With MEAM (force field), we obtain for the V-Ni compound VNi₇ [Fm3̄m, No. 225] a longitudinal speed of sound in a polycrystal of 6.005 km/s, a transverse speed of sound in a polycrystal of 3.244 km/s and an elastic Debye temperature of 476.6 K.
Calculations on the Pt-Pb compound Pt₇Pb [Fm3̄m, No. 225] with PET-OMAD-S (machine-learned potential) yield a longitudinal speed of sound in a polycrystal of 3.636 km/s, a transverse speed of sound in a polycrystal of 1.460 km/s and an elastic Debye temperature of 195.9 K.
With GGA-PBEsol, we obtain for Pt3Ni3Mg2 [Pmmm] (on the lattice of Pt3Ni3Zn2) a longitudinal speed of sound in a polycrystal of 5.064 km/s, a transverse speed of sound in a polycrystal of 2.610 km/s and an elastic Debye temperature of 371.7 K.
With r²SCAN, we obtain for ordered TiMnCoGa₀.₅Al₀.₅ [P4̄m2, No. 115] (remark: doubtful) a longitudinal speed of sound in a polycrystal of 5.565 km/s, a transverse speed of sound in a polycrystal of 2.953 km/s and an elastic Debye temperature of 412.2 K.
With PET-OMat-S (machine-learned potential), we obtain for YO [Fm-3m] a longitudinal speed of sound in a polycrystal of 6.129 km/s, a transverse speed of sound in a polycrystal of 3.651 km/s and an elastic Debye temperature of 500.1 K.
With SevenNet-0 (machine-learned potential), we obtain for the yttrium gallium chloride YGaCl₆ [Fm3̄m, No. 225] a longitudinal speed of sound in a polycrystal of 4.973 km/s, a transverse speed of sound in a polycrystal of 2.717 km/s and an elastic Debye temperature of 283.4 K.
With MACE-MPA-0 (machine-learned potential), we obtain for the Pt-In compound Pt₇In [Fm3̄m, No. 225] a longitudinal speed of sound in a polycrystal of 3.920 km/s, a transverse speed of sound in a polycrystal of 1.669 km/s and an elastic Debye temperature of 222.5 K.
Calculations on the cobalt indium boride Co₃In₂B₂ [Cmmm, No. 65] with GGA-PBEsol yield a longitudinal speed of sound in a polycrystal of 5.376 km/s, a transverse speed of sound in a polycrystal of 2.657 km/s and an elastic Debye temperature of 394.6 K.
Calculations on the rubidium potassium cadmium telluride RbKCdTe [F4̄3m, No. 216] with PET-MAD-S 1.6 (machine-learned potential) yield a longitudinal speed of sound in a polycrystal of 2.628 km/s, a transverse speed of sound in a polycrystal of 1.508 km/s and an elastic Debye temperature of 147.7 K.
With SevenNet-l3i5 (machine-learned potential), we obtain for the scandium lead oxide Sc₃PbO [Pm3̄m, No. 221] a longitudinal speed of sound in a polycrystal of 4.933 km/s, a transverse speed of sound in a polycrystal of 2.688 km/s and an elastic Debye temperature of 339.3 K.
Calculations on the strontium tin selenide Sr₃SnSe [Pm3̄m, No. 221] with DFT-LDA yield a longitudinal speed of sound in a polycrystal of 3.951 km/s, a transverse speed of sound in a polycrystal of 2.263 km/s and an elastic Debye temperature of 226.0 K.
Calculations on the calcium palladium boride Ca₂Pd₆B [Fm3̄m, No. 225] with PET-MAD-S 1.6 (machine-learned potential) yield a longitudinal speed of sound in a polycrystal of 4.493 km/s, a transverse speed of sound in a polycrystal of 2.252 km/s and an elastic Debye temperature of 297.9 K.
Calculations on V7Ru [Im-3m] with MACE-MPA-0 (machine-learned potential) yield a longitudinal speed of sound in a polycrystal of 6.462 km/s, a transverse speed of sound in a polycrystal of 3.042 km/s and an elastic Debye temperature of 428.1 K.
Calculations on the Ru-Ni-Cu compound RuNi₃Cu₄ [Cmm2, No. 35] with r²SCAN yield a longitudinal speed of sound in a polycrystal of 5.429 km/s, a transverse speed of sound in a polycrystal of 2.700 km/s and an elastic Debye temperature of 399.8 K.
With MACE-MPA-0 (machine-learned potential), we obtain for the lead tin oxide Pb₃SnO [Pm3̄m, No. 221] a longitudinal speed of sound in a polycrystal of 3.012 km/s, a transverse speed of sound in a polycrystal of 1.341 km/s and an elastic Debye temperature of 151.9 K.
With PET-OMAD-S (machine-learned potential), we obtain for Y2Ni2O7 [Fd-3m] a longitudinal speed of sound in a polycrystal of 7.620 km/s, a transverse speed of sound in a polycrystal of 4.181 km/s and an elastic Debye temperature of 631.6 K.
With SevenNet-0 (machine-learned potential), we obtain for the Ru-Ni compound Ru₇Ni [Fm3̄m, No. 225] a longitudinal speed of sound in a polycrystal of 5.117 km/s, a transverse speed of sound in a polycrystal of 1.324 km/s and an elastic Debye temperature of 188.2 K.
With PET-OMAD-S (machine-learned potential), we obtain for fluorite-type AuGa₂ a longitudinal speed of sound in a polycrystal of 3.172 km/s, a transverse speed of sound in a polycrystal of 1.086 km/s and an elastic Debye temperature of 138.4 K. Measurements on it find a Debye temperature of 192 K (CaF2 type, calorimetric, from 1.4-4.2 K heat capacity, low-temperature calorimetry).
With GGA-PBEsol, we obtain for the Fe-Pt-Ni compound Fe₆Pt₅Ni [Immm, No. 71] a longitudinal speed of sound in a polycrystal of 5.055 km/s, a transverse speed of sound in a polycrystal of 2.706 km/s and an elastic Debye temperature of 382.6 K.
With HSE, we obtain for the Ti-Pt-Pb compound TiPtPb [F4̄3m, No. 216] (on the lattice of HfPtPb) a longitudinal speed of sound in a polycrystal of 3.738 km/s, a transverse speed of sound in a polycrystal of 1.960 km/s and an elastic Debye temperature of 233.3 K.
With r²SCAN, we obtain for RbCdCl₃ (rubidium cadmium trichloride) [Pm3̄m, No. 221] (on the lattice of RbMnCl3) a longitudinal speed of sound in a polycrystal of 4.724 km/s, a transverse speed of sound in a polycrystal of 2.322 km/s and an elastic Debye temperature of 263.9 K.
Calculations on Ge4Te3Se [Pm-3m] with MACE-MPA-0 (machine-learned potential) yield a longitudinal speed of sound in a polycrystal of 3.967 km/s, a transverse speed of sound in a polycrystal of 2.312 km/s and an elastic Debye temperature of 257.7 K.
Calculations on Cs₂SbF₆ [Fm3̄m, No. 225] with SevenNet-0 (machine-learned potential) yield a longitudinal speed of sound in a polycrystal of 2.131 km/s, a transverse speed of sound in a polycrystal of 1.076 km/s and an elastic Debye temperature of 125.8 K.
Calculations on the chromium gallium nitride Cr₃GaN [Cmcm, No. 63] with GGA-PBEsol (remark: doubtful) yield a longitudinal speed of sound in a polycrystal of 6.257 km/s, a transverse speed of sound in a polycrystal of 3.611 km/s and an elastic Debye temperature of 539.5 K.
Calculations on LiTaRuSi [F-43m] with PET-OMat-S (machine-learned potential) yield a longitudinal speed of sound in a polycrystal of 5.783 km/s, a transverse speed of sound in a polycrystal of 3.250 km/s and an elastic Debye temperature of 449.1 K.
With PET-OMat-S (machine-learned potential), we obtain for CsNbCl₆ (caesium hexachloroniobate(V)) [F4̄3m, No. 216] a longitudinal speed of sound in a polycrystal of 1.575 km/s, a transverse speed of sound in a polycrystal of 0.695 km/s and an elastic Debye temperature of 69.62 K.
With GGA-PBEsol, we obtain for Au₂MgSiS₃Se [Cm, No. 8] a longitudinal speed of sound in a polycrystal of 3.565 km/s, a transverse speed of sound in a polycrystal of 1.695 km/s and an elastic Debye temperature of 205.0 K.
With MACE-MPA-0 (machine-learned potential), we obtain for the Dy-Ni-Pb compound DyNi₂Pb [Fm3̄m, No. 225] a longitudinal speed of sound in a polycrystal of 3.266 km/s, a transverse speed of sound in a polycrystal of 1.352 km/s and an elastic Debye temperature of 174.2 K.
Calculations on ordered Ta₀.₅Nb₀.₅Co₂ [F4̄3m, No. 216] with MACE-MPA-0 (machine-learned potential) yield a longitudinal speed of sound in a polycrystal of 5.574 km/s, a transverse speed of sound in a polycrystal of 2.643 km/s and an elastic Debye temperature of 378.7 K.
Calculations on the lanthanum bismuth telluride La₄Bi₃Te [P2/c, No. 13] with GGA-PBEsol yield a longitudinal speed of sound in a polycrystal of 3.458 km/s, a transverse speed of sound in a polycrystal of 1.927 km/s and an elastic Debye temperature of 196.0 K.
Calculations on the lithium sodium fluoride LiNa₂F₄ [Fd3̄m, No. 227] with SevenNet-l3i5 (machine-learned potential) yield a longitudinal speed of sound in a polycrystal of 4.376 km/s, a transverse speed of sound in a polycrystal of 1.690 km/s and an elastic Debye temperature of 239.8 K.
With HSE12, we obtain for the Zn-Rh compound ZnRh₇ [Fm3̄m, No. 225] a longitudinal speed of sound in a polycrystal of 6.150 km/s, a transverse speed of sound in a polycrystal of 3.413 km/s and an elastic Debye temperature of 476.4 K.